Simulation summary

(100) germanium with a 2×1 dimer reconstruction and every dimer atom singly H-terminated, etch step (*Ge)2(*GeH)GeF + H2O(g) → (*Ge)(*GeH)GeF(OH) + *GeH (H2O breaking the Ge-Ge back bond), 1.28 nm² supercell / rev-vdW-DF2//r2SCAN+rVV10 (remark: not checked against measurements) / pre-reaction adsorption energy (negative = favorable) -0.42 eV / energy of the product state with respect to the non-interacting reactants 0.38 eV
Si0.5Ge0.5(100)-(2×1), with one F on each dimer atom, etch step (*Ge)(*Si)SiF2 + HF(g) → (*Si)SiF3 + *GeH (HF breaking the Si-Ge back bond; once the site has reacted with 1 F2), starting bonds around one Si of the site, in Å: r(Si–F) = 1.59 and 1.59, r(Si–Si) = 2.34, r(Si–Ge) = 2.38, lateral cell area 1.22 nm² / rev-vdW-DF2//r2SCAN+rVV10 (remark: not checked against measurements; one random arrangement of the alloy) / pre-reaction adsorption energy, negative for a bound state -0.44 eV / reaction energy ΔEr from the isolated reactants to the product -0.85 eV
(100) silicon with a 2×1 dimer reconstruction and every dimer atom singly F-terminated, etch step (*Si)2(*SiF)Si• + CH2F2(g) → (*Si)2(*SiF)SiF + CH2F(g) (the dangling bond taking F from CH2F2), 1.18 nm² supercell / rev-vdW-DF2//r2SCAN+rVV10 (remark: not checked against measurements) / pre-reaction adsorption energy (negative = favorable) -0.39 eV / net energy change from isolated reactants to isolated products -0.38 eV / ΔE (separated reactants → adsorbed products) -0.71 eV / desorption energy of the gas-phase product 0.33 eV
clean m-ZrO2(-111), ligand transfer O* + Hacac → O-H* + acac*, which hands acac to a top Zr atom (originally bonded to 6 O), surface unit cell of 1.33 nm² / ωB97M-V//r2SCAN+rVV10 (remark: not checked against measurements) / pre-reaction adsorption energy, negative for a bound state -1.78 eV / reaction energy ΔEr from the isolated reactants to the product -2.65 eV / reaction energy (from the separated reactants to the product, in the surface's lowest form found) -2.87 eV
hydroxylated low-cristobalite SiO2(101) with 4.9 non-geminal silanols per nm², etch step (*O)3Si(OH) + HF(g) → (*O)3SiF + H2O(g) (HF replacing OH, with a neighbouring group of the surface as the proton's relay), surface unit cell of 1.63 nm² / rev-vdW-DF2//r2SCAN+rVV10 (remark: not checked against measurements) / pre-reaction adsorption energy, negative for a bound state -0.65 eV / energy of reaction between the separated reactants and the separated products -0.21 eV / minimum ΔE_rxn over the sites sampled (separated reactants → separated products) -0.30 eV / ΔE_rxn (separated reactants → adsorbed products, before desorption) -0.42 eV / product desorption energy 0.21 eV
H-precovered 4H-SiC(0001) surface with bilayer steps, bare only where the reaction needs open sites, reaction SiCl3CH3(g) → SiCl2CH3* + Cl* (dissociative adsorption; SiCl2CH3 goes to the C atom and Cl to the Si atom) at an atom of a step's edge and the lower terrace's nearest (bare C and bare Si), surface cell area 2.62 nm² / r2SCAN+rVV10 (remark: not checked against measurements) / adsorption energy prior to reaction, negative for binding -0.47 eV / overall reaction energy, from the separated reactants to the product -2.25 eV
β-Si3N4(0001) with 6.0 NH2 and 6.0 NH per nm², reaction N-H* + Hf(NEtMe)4 → N-Hf(NEtMe)3* + HNEtMe (first ligand exchange), 1.50 nm² cell / r2SCAN+rVV10 (remark: not checked against measurements) / adsorption energy prior to reaction, negative for binding -0.98 eV / E(separated products) − E(separated reactants) -0.58 eV / reaction energy for the lowest-energy site found, between separated reactants and separated products -0.71 eV / ΔE_rxn from the separated reactants to the adsorbed products, prior to desorption -0.49 eV
clean NiSi(010) (Pnma setting, b the shortest axis), etch step HBr(g) → Br (on 2 Ni and 1 Si) + H (on 1 Si) (HBr breaking its H-Br bond), surface unit cell of 1.13 nm² / rev-vdW-DF2//r2SCAN+rVV10 (remark: not checked against measurements; the surface is metastable, as it has a lower form) / pre-reaction adsorption energy, negative for a bound state -0.30 eV / reaction energy ΔEr from the isolated reactants to the product -1.75 eV
hydroxylated α-Al2O3(0001), with 15.3 bridging OH per nm², reaction O-MoCl4* + H2O → O-MoCl3(OH)* + HCl (co-reactant's ligand exchange; following O-H* + MoCl5 → O-MoCl4* + HCl; the grafted Mo is bonded to one O of the surface), 1.37 nm² cell / HSE06-D3(BJ)//r2SCAN+rVV10 (remark: not checked against measurements) / adsorption energy prior to reaction, negative for binding -0.70 eV / E(separated products) − E(separated reactants) 0.35 eV / ΔE_rxn from the separated reactants to the adsorbed products, prior to desorption -0.22 eV / desorption energy of the gaseous product 0.58 eV
clean Si(001)-2x1, reaction GeH4(g) → GeH3* + H* (dissociative adsorption; GeH3 goes to the P atom and H to the Si atom) at the two atoms of one dimer (bare Si and bare P), surface cell area 2.36 nm² / r2SCAN+rVV10 (remark: not checked against measurements) / adsorption energy prior to reaction, negative for binding -0.16 eV / overall reaction energy, from the separated reactants to the product -1.60 eV
clean In0.5Ga0.5P(110) surface, reaction AsH3(g) → AsH2* + H* (dissociative adsorption; AsH2 goes to the Ga atom and H to the P atom) at two bonded surface atoms (bare Ga and bare P), surface cell area 1.36 nm² / r2SCAN+rVV10 (remark: not checked against measurements; one random arrangement of the alloy) / adsorption energy prior to reaction, negative for binding -0.65 eV / overall reaction energy, from the separated reactants to the product -0.98 eV
clean GaN(11-20) surface, reaction N2H4(g) → N2H3* + H* (dissociative adsorption; N2H3 goes to the Ga atom and H to the N atom) at two bonded surface atoms (bare Ga and bare N), 1.14 nm² surface cell / RPBE//r2SCAN+rVV10 (remark: not checked against measurements) / adsorption energy prior to reaction (negative values indicate binding) -1.08 eV / ΔE from reactants at infinite separation to product -1.07 eV
AlN(10-10), with one NH2 on each top Al and one H on each top N, reaction N-AlMe2* + H → N-AlMe(CH2)* + H2 (hydrogen abstraction by a radical; following N-H* + AlMe3 → N-AlMe2* + CH4; the grafted Al is bonded to one N and one NH2 of the surface), 0.93 nm² cell / r2SCAN+rVV10 (remark: not checked against measurements; no other adsorption site was searched) / adsorption energy prior to reaction (negative values indicate binding) -0.07 eV